With PBEsol (partly with r²SCAN force constants) + T-matrix and Boltzmann transport, we obtain for hydrogen in an interstitial position in diamond cubic Si (charge -1, defect conc. 1E20 cm-3, w/o free-carrier scattering) (remark: the same calculation in r2SCAN missed its lab check on dopants that give free carriers; from a small supercell, whose images affect the defect strongly) a lattice thermal conductivity at 300 K with defect scattering from force-constant changes only (defect mass neglected) of 99.0 W/m-K. Calculations on carbon-site cobalt in 4H-SiC (4H structure, cobalt relaxes away from the quasi-cubic carbon site to resemble an interstitial next to a vacancy, net charge -1, 1 × 10^20 defects/cm^3, ignoring scattering by free carriers, mean over all directions) with HSE06 (partly with r²SCAN force constants) + T-matrix and Boltzmann transport (remark: the same calculation in r2SCAN missed its lab check on dopants that give free carriers; the defect's scattering is probably a little low; from a small supercell, whose images affect the defect strongly) yield a κ_L (300 K, boundary MFP 20 nm) of 21.6 W/m-K, a κ_L (300 K, boundary MFP 100 nm) of 39.8 W/m-K and a κ_L (300 K, boundary MFP 1000 nm) of 66.4 W/m-K. Calculations on gallium-site lithium in ZnInGaO4 (R3m, No. 160) (modeled as ordered, 1 x 10^20 defects per cm^3 of charge -2, ignoring phonon scattering by free carriers, mean over all directions) with HSE06 (partly with r²SCAN force constants) + T-matrix and Boltzmann transport (remark: the same calculation in r2SCAN missed its lab check on dopants that give free carriers; the real, disordered material conducts heat much less well) yield a phonon thermal conductivity at 300 K with the defect's mass mismatch but unchanged force constants of 24.5 W/m-K. With r²SCAN + T-matrix and Boltzmann transport, we obtain for a substitutional fluorine dopant in diamond (C) (charge state -1, 2 unpaired electrons, free-carrier scattering neglected) (remark: this method missed its lab check on dopants that give free carriers; leaves out scattering by the defect's spin or reorientation) a 300 K lattice thermal conductivity at a defect density of 1E17 cm-3 of 2320 W/m-K, a 300 K lattice thermal conductivity at a defect density of 1E18 cm-3 of 2200 W/m-K, a κ_lat(300 K) at a defect concentration of 1×10¹⁹ cm⁻³ of 1540 W/m-K, a lattice contribution to the thermal conductivity at 300 K with 1 × 10²⁰ defects per cm³ of 602 W/m-K and a κ_lat(300 K) at a defect concentration of 1×10²¹ cm⁻³ of 208 W/m-K. Calculations on P on Al's site in wurtzite AlN (P63mc) (neutral, 1e20 defects/cm³, averaged over directions) with PBEsol (partly with r²SCAN force constants) + T-matrix and Boltzmann transport (remark: the same calculation in r2SCAN missed its lab check) yield a κ_L (300 K, boundary MFP 20 nm) of 26.5 W/m-K, a κ_L (300 K, boundary MFP 100 nm) of 52.5 W/m-K and a κ_L (300 K, boundary MFP 1000 nm) of 81.7 W/m-K. With r²SCAN + T-matrix and Boltzmann transport, we obtain for silicon-site platinum in zinc blende GeSi (ordered host, 1×10²⁰ defects per cm³ in charge state 0) (remark: this method missed its lab check; may not be converged in the phonon mesh; rough, as its electronic state depends on the k-points; the real, disordered material conducts heat much less well; rough, as an atom is too loosely held to be harmonic) a phonon thermal conductivity at 300 K with the defect's mass mismatch but unchanged force constants of 41.2 W/m-K and a phonon thermal conductivity at 300 K with defect-induced force-constant changes but no mass difference of 24.7 W/m-K. With PBEsol (partly with r²SCAN force constants) + T-matrix and Boltzmann transport, we obtain for Cl on O's site in beta-Ga2O3 (C2/m) (threefold (two octahedral Ga neighbors) O site, charge +1, no free-carrier scattering, 1e20 defects/cm³, axes b < c < a) (remark: the same calculation in r2SCAN missed its lab check on dopants that give free carriers; the defect's scattering is probably a little low) a lattice contribution to the thermal conductivity parallel to a at 300 K of 11.7 W/m-K, a lattice thermal conductivity along the b axis at 300 K of 18.6 W/m-K and a phonon thermal conductivity normal to the (001) plane at 300 K of 15.2 W/m-K. Calculations on aluminum-site arsenic in alpha-Al2O3 (R-3c, No. 167) (q = -2, As relaxed off-site, no electron–phonon scattering, defect density 1e20 cm⁻³, isotropic average) with r²SCAN + T-matrix and Boltzmann transport (remark: this method missed its lab check on dopants that give free carriers) yield a phonon thermal conductivity at 300 K with the defect's mass mismatch but unchanged force constants of 33.8 W/m-K. Calculations on gallium-site iron in zinc blende GaAs (F-43m, No. 216) (1×10^20 uncharged defects per cm³, each with 5 unpaired electrons) with HSE06 (partly with r²SCAN force constants) + T-matrix and Boltzmann transport (remark: the same calculation in r2SCAN missed its lab check; leaves out scattering by the defect's spin or reorientation; the change in the bonds probably reaches beyond the atoms calculated) yield a κ_L (300 K, boundary MFP 20 nm) of 6.84 W/m-K, a κ_L (300 K, boundary MFP 100 nm) of 14.8 W/m-K and a κ_L (300 K, boundary MFP 1000 nm) of 27.0 W/m-K.